DFT results

1. CdHgSe2 (space group I-42d): HISS calculated band gap 1.02 eV